Computed values

Task: estimate the r2SCAN result for a Zn atom (bonded to 4 O; 2.68 Å from the defect) at an O vacancy holding two H (charge +2; as one H on metal and a hydroxyl; the missing O was bonded to 2 In and 1 Zn; nearest metals In at 2.0 Å, Zn at 2.5 Å, Zn at 2.8 Å, Zn at 3.7 Å and Ga at 4.0 Å) in low-density a-InGaZnO4 model with ρ = 4.75 g·cm⁻³ (remark: not checked against measurements; a learned potential made the glass; includes a lasting rearrangement of the glass; without the cell's charged background, about 0.2 eV higher per unit of positive charge; with the core hole its sign may differ).
Answer: initial-state Zn 1s binding-energy shift (relative to its element's mean in the defect-free film) 0.46 eV and initial-state Zn 1s binding-energy shift (relative to the same atom without the defect) -0.18 eV

Q: What does ωB97M-V//ωB97X-D3(BJ) give for the gas-phase ligand exchange TaF5 + SiH2Cl2 → TaClF4 + SiH2ClF?
A: The Eckart tunneling factor at the highest transition state (100 °C) is 1, the Eckart tunneling factor at the highest transition state (200 °C) is 1, the Eckart tunneling factor at the highest transition state (300 °C) is 1 and the Eckart tunneling factor at the highest transition state (400 °C) is 1.

Q: What does optB88-vdW//rev-vdW-DF2 give for the reaction Ti(CH3CH(CH3)O)3(NH3)* → Ti(CH3CH(CH3)O)3(NH2)* + H* on N/Ti-terminated TiN(100) (remark: the same calculation in rev-vdW-DF2 missed its lab check)?
A: The activation barrier from the adsorbed reactant is 0.66 eV.

Q: What does r²SCAN-D4/SMD//B3LYP-D4 give for the breaking of the Si-C bond in a cluster model of SiC or SiCO, Si(OH)3-CH2SiH3, through acid hydrolysis with H3O⁺ in water (explicit solvation by 3 extra waters, 1 molar etchant, dissociative channel) (remark: this method missed its lab check; in ωB97M-V/SMD it lies below a neighboring minimum, so is no barrier from that side; probably too high, as the hydronium must stay beside the bond)?
A: The Gibbs energy of the third transition state relative to the separated reactants (H transfer, 25 °C) is 111.8 kJ/mol.